Simulation summary

HSE06 on r2SCAN geometries run on amorphous InZnO_x (In/Zn = 1/2), Zn atom (bonded to 4 O at 1.93 to 2.09 Å) (the lower in coupling of 2 such), non-defective cell, melt-quench realization 4 (remark: such values missed their lab check; a learned potential made the glass; the sign means little, as η is near 1) finished: ⁶⁷Zn C_Q = -22.6 MHz
LAK on r2SCAN geometries run on amorphous GaZnO_x (Ga/Zn = 1/2), Zn atom (bonded to 4 O; 3.96 Å from the defect) at an O vacancy (charge +2; the missing O was bonded to 1 Ga and 3 Zn; nearest metals Ga at 2.1 Å, Zn at 2.3 Å, Zn at 2.4 Å, Zn at 2.5 Å and Zn at 3.2 Å) (remark: such values missed their lab check; a learned potential made the glass) finished: ⁶⁷Zn C_Q = -12.8 MHz
r²SCAN run on amorphous InGaZnO_x (In/Ga/Zn molar ratio 2/1/3), Zn atom (bonded to 4 O at 1.92 to 1.98 Å), non-defective cell, melt-quench realization 4 (remark: such values missed their lab check; a learned potential made the glass) finished: ⁶⁷Zn C_Q = -18.8 MHz, electric field gradient asymmetry parameter = 0.32
HSE06 on r2SCAN geometries run on amorphous GaZnO_x (Ga/Zn = 1/5), Zn atom (bonded to 4 O at 1.91 to 2.16 Å), non-defective cell, melt-quench realization 3 (remark: such values missed their lab check; a learned potential made the glass) finished: ⁶⁷Zn C_Q = 21.6 MHz
r²SCAN run on amorphous InZnO_x (In/Zn = 1/5), Zn atom (bonded to 3 O and 1 H; to 4 O without the defect; 1.74 Å from the defect) at interstitial H (charge -1; as H on metal; nearest metals Zn at 1.7 Å, Zn at 1.7 Å, Zn at 1.7 Å, Zn at 3.3 Å and Zn at 3.4 Å) (remark: such values missed their lab check; a learned potential made the glass; usually not the lowest form at this charge) finished: ⁶⁷Zn C_Q = -19.4 MHz, electric field gradient asymmetry parameter = 0.49
HSE06 on r2SCAN geometries run on amorphous Ga-Zn oxide (Ga:Zn = 1:1), Zn atom (bonded to 4 O; 3.26 Å from the defect) at an O vacancy (charge 0; the missing O was bonded to 2 Ga and 1 Zn; nearest metals Ga at 1.5 Å, Ga at 1.6 Å, Zn at 2.3 Å, Zn at 3.3 Å and Ga at 3.6 Å) (remark: such values missed their lab check; a learned potential made the glass) finished: ⁶⁷Zn C_Q = 18.5 MHz
LAK on r2SCAN geometries run on amorphous InGaZnO_x (In/Ga/Zn molar ratio 1/1/2), Zn atom (bonded to 4 O; 3.53 Å from the defect) at an O vacancy (charge +2; the missing O was bonded to 1 Ga and 3 Zn; nearest metals Zn at 1.7 Å, Zn at 2.4 Å, Ga at 2.4 Å, Zn at 3.0 Å and Ga at 3.3 Å) (remark: such values missed their lab check; a learned potential made the glass; includes a lasting rearrangement of the glass) finished: ⁶⁷Zn C_Q = -16.3 MHz
LAK on r2SCAN geometries run on amorphous InGaZnO_x (In/Ga/Zn molar ratio 5/1/6), Zn atom (bonded to 4 O; to 5 O without the defect; 3.89 Å from the defect) at interstitial H (charge -1; as a hydroxyl; nearest metals In at 2.6 Å, In at 2.6 Å, In at 2.6 Å, Ga at 2.7 Å and Zn at 2.9 Å) (remark: such values missed their lab check; a learned potential made the glass; it may ionize in a larger cell; metals trap two of the electrons, and in HSE06 such forms are almost never as stable as charge +1; includes a lasting rearrangement of the glass; the sign means little, as η is near 1) finished: ⁶⁷Zn C_Q = -15.7 MHz
HSE06 on r2SCAN geometries run on amorphous InZnO_x (In/Zn = 1/3), Zn atom (bonded to 4 O; 1.51 Å from the defect) at an O vacancy (charge +2; the missing O was bonded to 4 Zn; nearest metals Zn at 1.5 Å, Zn at 1.9 Å, Zn at 2.8 Å, Zn at 2.9 Å and Zn at 3.0 Å) (remark: such values missed their lab check; a learned potential made the glass; includes a lasting rearrangement of the glass) finished: ⁶⁷Zn C_Q = 27.7 MHz
HSE06 on r2SCAN geometries run on amorphous InGaZnO4, Zn atom (bonded to 4 O; 3.65 Å from the defect) at an O vacancy holding one H (charge -1; as H on metal; the missing O was bonded to 2 Ga and 1 Zn; nearest metals Ga at 1.5 Å, Ga at 1.5 Å, Zn at 2.0 Å, Zn at 3.8 Å and In at 3.8 Å) (remark: such values missed their lab check; a learned potential made the glass; metals trap two of the electrons, and in HSE06 such forms are almost never as stable as charge +1) finished: ⁶⁷Zn C_Q = -12.9 MHz
HSE06 on r2SCAN geometries run on amorphous InZnO_x (In/Zn = 2/1), Zn atom (bonded to 4 O; 2.43 Å from the defect) at an O vacancy holding two H (charge +2; as one H on metal and a hydroxyl; the missing O was bonded to 4 In; nearest metals In at 2.1 Å, In at 2.3 Å, In at 2.3 Å, In at 2.7 Å and Zn at 3.7 Å) (remark: such values missed their lab check; a learned potential made the glass) finished: ⁶⁷Zn C_Q = -18.0 MHz
LAK on r2SCAN geometries run on amorphous InGaZnO_x (In/Ga/Zn molar ratio 2/1/1), Zn atom (bonded to 4 O; to 5 O without the defect; 2.46 Å from the defect) at interstitial H (charge +1; as a hydroxyl; nearest metals Zn at 2.5 Å, In at 2.5 Å, Ga at 2.7 Å, In at 2.7 Å and In at 2.9 Å) (remark: such values missed their lab check; a learned potential made the glass; includes a lasting rearrangement of the glass) finished: ⁶⁷Zn C_Q = -11.6 MHz
LAK on r2SCAN geometries run on amorphous In-Ga-Zn oxide (In:Ga:Zn = 1:3:2), Zn atom (bonded to 4 O; 3.60 Å from the defect) at an O vacancy (charge 0; the missing O was bonded to 2 Ga and 2 Zn; nearest metals Zn at 1.5 Å, Ga at 1.5 Å, Zn at 2.3 Å, Ga at 2.3 Å and Ga at 3.5 Å) (remark: such values missed their lab check; a learned potential made the glass; the sign means little, as η is near 1) finished: ⁶⁷Zn C_Q = 18.7 MHz
LAK on r2SCAN geometries run on amorphous InGaZnO_x (In/Ga/Zn molar ratio 1/1/4), Zn atom (bonded to 4 O; 2.48 Å from the defect) (the lower in coupling of 2 such) at interstitial H (charge -1; as a hydroxyl; nearest metals Zn at 2.5 Å, Zn at 2.5 Å, Zn at 2.5 Å, Zn at 2.8 Å and Ga at 3.2 Å) (remark: such values missed their lab check; a learned potential made the glass; it may ionize in a larger cell; metals trap two of the electrons, and in HSE06 such forms are almost never as stable as charge +1) finished: ⁶⁷Zn C_Q = -16.3 MHz
HSE06 on r2SCAN geometries run on amorphous In-Ga-Zn oxide (In:Ga:Zn = 1:4:1), Zn atom (bonded to 5 O at 1.97 to 2.19 Å), defect-free, quenched sample 4 (remark: such values missed their lab check; a learned potential made the glass) finished: ⁶⁷Zn C_Q = 20.8 MHz
HSE06 on r2SCAN geometries run on amorphous In-Ga-Zn oxide (In:Ga:Zn = 1:3:6), Zn atom (bonded to 4 O; 2.94 Å from the defect) at an O vacancy with one H 2.9 Å away (charge -1; as H on metal; the missing O was bonded to 1 Ga and 3 Zn; the metals nearest to the vacant site are Zn at 1.7 Å, Ga at 1.7 Å, Zn at 1.7 Å, Zn at 2.6 Å and Zn at 2.9 Å) (remark: such values missed their lab check; a learned potential made the glass; metals trap two of the electrons, and in HSE06 such forms are almost never as stable as charge +1) finished: ⁶⁷Zn C_Q = 26.2 MHz